Relaxed structures from a DFT study of Co on Ge's site at the perfect screw dislocation in Ge (Fd-3m)

They can include metastable forms and reference structures, such as a clean host or a free molecule. Learned potentials proposed many of the starting structures, and made any amorphous part.

The defect in the dipole's cell (CoGe575, net moment 0.9 μB), relaxed in r2SCAN:
576
Lattice="21.2816 -19.7002 2.0054 20.7081 19.7002 -2.014 0 0 16.0607" pbc="T T T"
Ge 30.176 10.244 -0.997
Ge 27.84 9.475 -0.772
Ge 13.865 6.91 -0.668
Ge 13.868 9.371 -0.739
Ge 25.527 6.192 -0.561
Ge 16.181 10.226 -0.605
Ge 23.176 10.286 -0.571
Ge 16.172 12.696 -0.583
Ge 25.487 13.59 -0.609
Ge 18.555 6.139 -0.496
Ge 20.869 6.983 -0.482
Ge 20.857 9.445 -0.53
Ge 23.165 12.749 -0.52
Ge 18.494 13.517 -0.487
Ge 18.466 15.977 -0.351
Ge 18.588 3.68 -0.345
Ge 20.774 16.826 -0.323
Ge 20.695 19.282 -0.067
Ge 14.19 -0.475 0.049
Ge 16.449 0.378 -0.033
Ge 40.777 0.406 -0.013
Ge 5.83 0.471 0.085
Ge 30.106 0.542 0.277
Ge 25.764 -3.658 0.41
Ge 14.116 -2.94 0.376
Ge 5.71 2.92 0.375
Ge 36.062 3.621 0.406
Ge 28.082 -2.811 0.553
Ge 33.742 2.763 0.564
Ge 8.043 3.672 0.629
Ge 11.836 -3.877 0.67
Ge 8.043 6.152 0.731
Ge 11.827 -6.298 0.752
Ge 30.465 -6.965 0.864
Ge 31.347 6.987 0.909
Ge 10.359 9.422 1.004
Ge 31.356 9.442 0.971
Ge 9.473 -6.992 1.086
Ge 10.358 6.954 1.087
Ge 32.777 -6.154 1.211
Ge 28.997 6.28 1.225
Ge 12.695 10.198 1.225
Ge 32.772 -3.672 1.301
Ge 28.984 3.859 1.308
Ge 26.679 10.288 1.286
Ge 26.674 12.758 1.346
Ge 7.062 -2.776 1.439
Ge 12.751 2.8 1.402
Ge 15.049 6.11 1.389
Ge 17.358 9.411 1.421
Ge 24.351 9.472 1.42
Ge 15.01 13.489 1.426
Ge 15.071 3.646 1.546
Ge 22.044 6.169 1.534
Ge 17.369 6.948 1.48
Ge 24.361 7.011 1.457
Ge 19.677 10.247 1.474
Ge 19.662 12.708 1.517
Ge 21.978 13.548 1.51
Ge 4.747 -3.641 1.56
Ge 35.104 -2.92 1.559
Ge 26.709 2.922 1.597
Ge 10.753 -0.567 1.677
Ge 19.764 2.859 1.699
Ge 22.071 3.707 1.677
Ge 21.944 16.008 1.656
Ge 34.981 -0.471 1.861
Ge 26.646 0.457 1.919
Ge 17.546 -0.452 2.035
Ge 24.387 -0.395 1.996
Ge 2.275 0.439 1.981
Ge 12.971 0.371 1.964
Ge 19.848 0.403 1.982
Ge 37.297 0.376 1.991
Ge 6.967 -0.341 2.116
Ge 20.03 -16.839 2.278
Ge 22.337 -15.986 2.299
Ge 22.244 -3.696 2.304
Ge 17.599 -2.911 2.28
Ge 24.549 -2.843 2.348
Ge 22.318 -13.526 2.438
Ge 19.959 -7 2.443
Ge 15.291 -3.754 2.386
Ge 37.248 2.825 2.364
Ge 4.538 3.739 2.388
Ge 17.654 -12.767 2.484
Ge 24.632 -12.686 2.512
Ge 17.649 -10.304 2.536
Ge 24.635 -10.224 2.546
Ge 19.967 -9.461 2.489
Ge 15.303 -6.213 2.529
Ge 22.273 -6.156 2.451
Ge 15.335 -13.611 2.583
Ge 26.96 -6.92 2.619
Ge 10.625 -2.894 2.616
Ge 12.986 -9.497 2.746
Ge 26.951 -9.379 2.685
Ge 12.99 -7.046 2.748
Ge 29.317 -3.648 2.687
Ge 32.551 3.641 2.695
Ge 29.296 -6.122 2.809
Ge 9.196 3.007 2.763
Ge 32.544 6.11 2.827
Ge 30.108 0.59 2.927
Ge 9.098 0.597 3.048
Ge 30.175 10.27 3.034
Ge 33.978 -7.047 3.217
Ge 8.3 -6.133 3.166
Ge 30.199 3.001 3.224
Ge 11.546 6.115 3.166
Ge 8.314 -3.657 3.284
Ge 31.63 -2.888 3.342
Ge 11.549 3.643 3.313
Ge 27.847 7.022 3.294
Ge 13.862 9.398 3.285
Ge 27.844 9.482 3.277
Ge 13.871 6.932 3.355
Ge 16.189 10.211 3.417
Ge 23.172 10.278 3.443
Ge 16.181 12.668 3.442
Ge 25.482 13.577 3.393
Ge 18.545 6.136 3.516
Ge 25.525 6.202 3.465
Ge 20.864 6.977 3.529
Ge 20.852 9.439 3.482
Ge 23.161 12.74 3.491
Ge 18.493 13.517 3.534
Ge 36.277 -3.752 3.56
Ge 3.54 -2.837 3.627
Ge 16.264 2.82 3.615
Ge 25.543 3.743 3.599
Ge 38.584 -2.91 3.684
Ge 23.239 2.895 3.71
Ge 18.577 3.673 3.666
Ge 18.466 15.979 3.675
Ge 20.771 16.826 3.701
Ge 38.532 -0.453 3.939
Ge 27.981 -0.34 3.87
Ge 3.364 -0.392 3.984
Ge 21.012 -0.419 4.022
Ge 16.314 0.372 3.99
Ge 23.295 0.439 3.993
Ge 33.967 0.369 4.008
Ge 40.829 0.401 3.99
Ge 20.677 19.279 3.995
Ge 13.992 -0.488 4.1
Ge 5.626 0.456 4.066
Ge 23.515 -16.808 4.279
Ge 18.854 -16.03 4.324
Ge 18.77 -3.73 4.305
Ge 21.076 -2.876 4.281
Ge 31.754 -0.571 4.303
Ge 18.793 -6.19 4.445
Ge 25.751 -3.639 4.42
Ge 14.114 -2.938 4.391
Ge 5.705 2.92 4.393
Ge 36.064 3.637 4.443
Ge 18.831 -13.569 4.47
Ge 25.805 -13.503 4.523
Ge 21.147 -12.722 4.457
Ge 21.142 -10.26 4.499
Ge 23.46 -9.417 4.539
Ge 16.478 -7.03 4.524
Ge 23.457 -6.953 4.485
Ge 28.066 -2.778 4.538
Ge 14.166 -12.79 4.638
Ge 16.48 -9.491 4.56
Ge 25.776 -6.108 4.58
Ge 11.78 -3.688 4.647
Ge 33.746 2.792 4.604
Ge 28.126 -12.687 4.695
Ge 14.165 -10.334 4.703
Ge 28.129 -10.229 4.708
Ge 7.986 3.858 4.685
Ge 11.783 -6.168 4.755
Ge 7.997 6.278 4.763
Ge 30.467 -6.984 4.885
Ge 31.364 6.942 4.906
Ge 30.457 -9.445 4.96
Ge 10.362 9.429 5.021
Ge 31.359 9.411 4.975
Ge 9.466 -6.965 5.119
Ge 10.352 6.968 5.096
Ge 32.822 -6.296 5.214
Ge 29.045 6.148 5.25
Ge 32.831 -3.877 5.288
Ge 12.692 10.207 5.27
Ge 26.66 10.315 5.303
Ge 7.073 -2.821 5.422
Ge 12.762 2.76 5.45
Ge 29.051 3.669 5.356
Ge 15.048 6.092 5.404
Ge 17.36 9.403 5.445
Ge 24.344 9.473 5.439
Ge 26.655 12.771 5.367
Ge 15.017 13.47 5.444
Ge 22.036 6.173 5.55
Ge 17.368 6.938 5.502
Ge 24.351 7.011 5.477
Ge 19.68 10.243 5.49
Ge 19.67 12.705 5.532
Ge 21.987 13.55 5.524
Ge 4.752 -3.661 5.561
Ge 35.113 -2.945 5.571
Ge 26.718 2.921 5.609
Ge 15.078 3.623 5.567
Ge 9.065 0.55 5.69
Ge 19.756 2.862 5.712
Ge 22.063 3.713 5.692
Ge 21.956 16.012 5.67
Ge 35.18 -0.486 5.919
Ge 26.842 0.471 5.9
Ge 17.543 -0.455 6.004
Ge 6.85 -0.391 5.98
Ge 24.524 -0.387 6.005
Ge 19.828 0.404 5.975
Ge 37.435 0.366 6.011
Ge 12.851 0.325 6.129
Ge 2.272 0.434 6.06
Ge 20.04 -16.845 6.292
Ge 22.345 -15.996 6.311
Ge 22.256 -3.686 6.324
Ge 17.591 -2.911 6.287
Ge 15.285 -3.76 6.404
Ge 24.569 -2.835 6.375
Ge 37.27 2.81 6.378
Ge 4.532 3.738 6.403
Ge 22.324 -13.536 6.452
Ge 17.656 -12.76 6.504
Ge 24.638 -12.693 6.528
Ge 19.97 -9.455 6.508
Ge 19.964 -6.994 6.463
Ge 15.302 -6.22 6.536
Ge 22.28 -6.148 6.47
Ge 15.338 -13.601 6.61
Ge 17.652 -10.298 6.553
Ge 24.633 -10.233 6.561
Ge 26.953 -6.951 6.626
Ge 9.197 2.875 6.631
Ge 12.981 -9.501 6.73
Ge 26.957 -9.417 6.693
Ge 12.98 -7.04 6.712
Ge 29.276 -3.661 6.67
Ge 29.274 -6.132 6.817
Ge 10.626 -3.022 6.78
Ge 32.525 3.615 6.754
Ge 31.74 -0.619 6.936
Ge 32.531 6.092 6.852
Ge 30.181 10.234 7.045
Ge 10.721 -0.612 7.063
Ge 8.279 -6.131 7.198
Ge 31.628 -3.031 7.216
Ge 11.526 6.11 7.173
Ge 33.976 -7.039 7.283
Ge 8.274 -3.659 7.337
Ge 11.509 3.636 7.296
Ge 27.844 7.025 7.259
Ge 13.87 9.364 7.297
Ge 27.84 9.477 7.26
Ge 30.206 2.872 7.382
Ge 13.865 6.905 7.366
Ge 16.186 10.211 7.438
Ge 25.486 13.59 7.423
Ge 18.553 6.141 7.537
Ge 25.53 6.193 7.472
Ge 20.869 6.983 7.55
Ge 20.856 9.445 7.502
Ge 23.175 10.286 7.461
Ge 16.182 12.673 7.468
Ge 23.164 12.75 7.512
Ge 18.497 13.511 7.549
Ge 36.286 -3.782 7.561
Ge 3.562 -2.842 7.634
Ge 16.281 2.827 7.642
Ge 25.547 3.734 7.618
Ge 38.577 -2.91 7.709
Ge 23.238 2.893 7.716
Ge 18.587 3.681 7.687
Ge 18.468 15.97 7.69
Ge 20.774 16.823 7.712
Ge 33.871 0.251 7.908
Ge 38.488 -0.459 8.03
Ge 3.513 -0.393 8.008
Ge 20.998 -0.418 8.016
Ge 27.872 -0.382 8.028
Ge 16.448 0.379 7.998
Ge 23.305 0.435 7.968
Ge 40.78 0.397 8.042
Ge 20.706 19.279 7.976
Ge 14.189 -0.475 8.08
Ge 5.832 0.47 8.116
Ge 23.505 -16.807 8.309
Ge 18.863 -16.029 8.337
Ge 18.762 -3.725 8.317
Ge 21.07 -2.875 8.293
Ge 30.091 0.548 8.31
Ge 25.764 -3.66 8.441
Ge 14.115 -2.94 8.408
Ge 5.71 2.92 8.406
Ge 18.838 -13.57 8.483
Ge 25.805 -13.503 8.548
Ge 21.15 -12.724 8.468
Ge 21.145 -10.263 8.513
Ge 16.469 -7.032 8.541
Ge 23.457 -6.959 8.501
Ge 18.784 -6.187 8.459
Ge 36.062 3.598 8.452
Ge 16.474 -9.494 8.577
Ge 23.461 -9.42 8.553
Ge 25.778 -6.123 8.593
Ge 28.083 -2.811 8.585
Ge 33.764 2.691 8.592
Ge 14.151 -12.785 8.661
Ge 14.148 -10.315 8.717
Ge 11.835 -3.878 8.701
Ge 8.043 3.671 8.66
Ge 28.118 -12.667 8.762
Ge 28.124 -10.214 8.753
Ge 11.827 -6.299 8.784
Ge 8.043 6.151 8.762
Ge 30.462 -6.975 8.893
Ge 31.372 6.928 8.945
Ge 30.459 -9.441 8.978
Ge 10.359 9.422 9.036
Ge 31.369 9.402 9.003
Ge 9.476 -6.999 9.124
Ge 10.358 6.954 9.118
Ge 32.777 -6.183 9.24
Ge 32.786 -3.713 9.341
Ge 29.006 3.852 9.334
Ge 29.006 6.271 9.253
Ge 12.695 10.195 9.259
Ge 26.679 10.286 9.319
Ge 12.751 2.8 9.433
Ge 15.049 6.109 9.423
Ge 26.674 12.756 9.378
Ge 7.061 -2.775 9.471
Ge 17.369 6.946 9.518
Ge 24.362 7.01 9.489
Ge 17.359 9.407 9.463
Ge 24.351 9.472 9.451
Ge 19.677 10.246 9.508
Ge 15.008 13.496 9.464
Ge 21.978 13.548 9.543
Ge 4.746 -3.641 9.592
Ge 35.124 -2.961 9.551
Ge 26.726 2.92 9.628
Ge 15.069 3.645 9.579
Ge 22.045 6.169 9.565
Ge 19.664 12.706 9.552
Ge 10.752 -0.568 9.707
Ge 19.764 2.859 9.73
Ge 22.072 3.707 9.709
Ge 21.944 16.007 9.69
Ge 34.827 -0.587 10.042
Ge 24.415 -0.393 10.038
Ge 37.193 0.327 10.043
Ge 2.281 0.438 10.017
Ge 12.97 0.371 9.995
Ge 19.848 0.403 10.015
Ge 26.685 0.457 9.966
Ge 17.545 -0.453 10.067
Ge 6.969 -0.34 10.147
Ge 20.022 -16.846 10.32
Ge 22.33 -15.989 10.333
Ge 22.247 -3.695 10.335
Ge 17.598 -2.912 10.311
Ge 15.289 -3.757 10.417
Ge 24.556 -2.843 10.381
Ge 37.218 2.785 10.422
Ge 4.538 3.741 10.419
Ge 22.316 -13.528 10.471
Ge 17.651 -12.776 10.516
Ge 24.632 -12.685 10.544
Ge 19.965 -9.465 10.52
Ge 19.959 -7.002 10.474
Ge 22.274 -6.156 10.482
Ge 15.334 -13.629 10.613
Ge 17.647 -10.311 10.567
Ge 24.637 -10.221 10.577
Ge 26.969 -6.91 10.648
Ge 15.302 -6.217 10.56
Ge 10.624 -2.894 10.647
Ge 26.955 -9.373 10.715
Ge 29.348 -3.621 10.714
Ge 12.988 -9.506 10.776
Ge 12.988 -7.053 10.778
Ge 29.309 -6.105 10.837
Ge 9.197 3.008 10.793
Ge 32.598 3.527 10.786
Ge 30.189 0.578 10.943
Ge 32.573 6.039 10.871
Ge 9.099 0.598 11.079
Ge 30.18 10.257 11.056
Ge 8.3 -6.134 11.197
Ge 11.547 6.116 11.197
Ge 33.98 -7.051 11.252
Ge 8.314 -3.657 11.315
Ge 30.207 2.985 11.252
Ge 11.55 3.644 11.344
Ge 27.854 7.012 11.324
Ge 13.862 9.401 11.319
Ge 27.847 9.474 11.306
Ge 31.67 -2.821 11.352
Ge 13.871 6.934 11.388
Ge 25.482 13.577 11.424
Ge 18.546 6.133 11.549
Ge 25.529 6.199 11.494
Ge 20.853 9.438 11.513
Ge 16.185 10.222 11.454
Ge 23.172 10.277 11.474
Ge 16.174 12.684 11.481
Ge 23.163 12.739 11.522
Ge 36.26 -3.742 11.591
Ge 16.264 2.819 11.645
Ge 25.551 3.74 11.627
Ge 20.864 6.976 11.56
Ge 18.49 13.521 11.566
Ge 38.573 -2.907 11.715
Ge 3.54 -2.837 11.66
Ge 23.245 2.894 11.739
Ge 18.576 3.671 11.697
Ge 18.46 15.983 11.702
Ge 20.767 16.827 11.732
Ge 28.043 -0.348 11.918
Co 34.034 0.573 11.893
Ge 3.371 -0.392 12.016
Ge 38.511 -0.447 11.961
Ge 16.311 0.371 12.02
Ge 23.303 0.438 12.024
Ge 40.816 0.399 12.017
Ge 20.679 19.282 12.015
Ge 13.99 -0.489 12.13
Ge 21.017 -0.421 12.051
Ge 5.631 0.459 12.097
Ge 32.053 -0.446 12.213
Ge 23.515 -16.808 12.311
Ge 18.77 -3.732 12.335
Ge 21.077 -2.878 12.311
Ge 18.826 -16.049 12.363
Ge 25.762 -3.639 12.45
Ge 14.113 -2.94 12.421
Ge 5.708 2.923 12.423
Ge 18.822 -13.583 12.504
Ge 21.139 -12.729 12.488
Ge 21.14 -10.265 12.53
Ge 23.459 -6.954 12.515
Ge 18.792 -6.193 12.475
Ge 35.994 3.611 12.483
Ge 25.806 -13.501 12.553
Ge 16.478 -9.497 12.591
Ge 23.459 -9.419 12.569
Ge 16.477 -7.035 12.554
Ge 25.78 -6.108 12.611
Ge 28.084 -2.783 12.573
Ge 14.169 -12.802 12.669
Ge 28.127 -12.683 12.725
Ge 14.163 -10.342 12.734
Ge 28.132 -10.224 12.738
Ge 11.779 -3.69 12.677
Ge 7.988 3.862 12.715
Ge 11.783 -6.171 12.784
Ge 33.691 2.648 12.808
Ge 8 6.283 12.792
Ge 30.471 -6.973 12.913
Ge 31.369 6.932 12.927
Ge 30.459 -9.437 12.99
Ge 10.365 9.437 13.05
Ge 31.36 9.404 12.996
Ge 9.468 -6.973 13.144
Ge 10.355 6.974 13.126
Ge 32.82 -6.271 13.236
Ge 32.835 -3.845 13.297
Ge 29.05 6.136 13.28
Ge 12.692 10.226 13.298
Ge 26.662 10.312 13.331
Ge 29.056 3.655 13.385
Ge 15.049 6.092 13.435
Ge 26.657 12.769 13.396
Ge 7.072 -2.817 13.451
Ge 12.762 2.76 13.48
Ge 17.368 6.939 13.533
Ge 24.352 7.01 13.504
Ge 17.36 9.404 13.474
Ge 24.345 9.471 13.467
Ge 19.68 10.244 13.521
Ge 14.996 13.535 13.463
Ge 4.753 -3.661 13.592
Ge 35.076 -2.822 13.559
Ge 26.721 2.917 13.641
Ge 15.079 3.623 13.598
Ge 22.036 6.172 13.578
Ge 19.669 12.707 13.56
Ge 21.987 13.551 13.554
Ge 35.036 -0.282 13.746
Ge 9.067 0.552 13.721
Ge 19.756 2.859 13.74
Ge 22.063 3.712 13.719
Ge 21.956 16.013 13.698
Ge 26.86 0.468 13.928
Ge 17.541 -0.457 14.031
Ge 6.852 -0.388 14.011
Ge 24.535 -0.388 14.033
Ge 19.825 0.402 14
Ge 37.376 0.387 14.006
Ge 2.274 0.435 14.085
Ge 12.852 0.325 14.159
Ge 20.036 -16.847 14.321
Ge 22.342 -15.997 14.34
Ge 17.59 -2.913 14.316
Ge 15.284 -3.762 14.434
Ge 22.259 -3.687 14.353
Ge 24.573 -2.836 14.403
Ge 37.273 2.828 14.393
Ge 4.535 3.74 14.432
Ge 22.324 -13.535 14.482
Ge 17.646 -12.769 14.536
Ge 19.967 -9.458 14.538
Ge 19.964 -6.996 14.492
Ge 22.281 -6.149 14.499
Ge 15.326 -13.617 14.642
Ge 24.639 -12.691 14.557
Ge 17.648 -10.304 14.584
Ge 24.635 -10.23 14.591
Ge 15.301 -6.222 14.565
Ge 26.96 -9.412 14.723
Ge 12.979 -7.041 14.741
Ge 26.958 -6.945 14.658
Ge 29.291 -3.65 14.705
Ge 9.198 2.877 14.66
Ge 12.98 -9.503 14.759
Ge 29.281 -6.123 14.848
Ge 10.626 -3.022 14.81
Ge 32.49 3.685 14.803
Ge 31.769 -0.569 14.919
Ge 32.518 6.142 14.903
Ge 10.722 -0.611 15.093
Ge 8.279 -6.129 15.221
Ge 31.639 -2.981 15.224
Ge 11.527 6.113 15.202
Ge 33.969 -7.012 15.308
Ge 11.51 3.638 15.326
Ge 27.842 7.023 15.284
Ge 8.274 -3.658 15.363
Ge 30.197 2.883 15.432
Ge 36.247 -3.687 15.572
Ge 25.542 3.733 15.643
Ge 38.567 -2.897 15.733
Ge 3.562 -2.84 15.664
Ge 16.282 2.826 15.671
Ge 23.234 2.893 15.744
Ge 33.882 0.354 15.885
Ge 3.511 -0.392 16.036
Ge 20.992 -0.419 16.039
Ge 38.48 -0.444 16.013
Ge 23.295 0.434 15.986
Ge 27.876 -0.377 16.067
Ge 23.508 -16.806 16.335
Ge 18.763 -3.725 16.346
Ge 21.07 -2.875 16.321
Ge 18.865 -16.017 16.363
Ge 18.84 -13.562 16.512
Ge 21.152 -12.719 16.497
Ge 21.146 -10.26 16.542
Ge 23.458 -6.958 16.531
Ge 18.785 -6.187 16.488
Ge 25.807 -13.501 16.577
Ge 16.474 -9.491 16.607
Ge 23.462 -9.418 16.582
Ge 16.469 -7.029 16.57
Ge 25.777 -6.122 16.623
Ge 14.148 -12.775 16.69
Ge 14.149 -10.308 16.748
Ge 28.12 -12.663 16.792
Ge 28.127 -10.209 16.784
Ge 30.463 -9.433 17.008
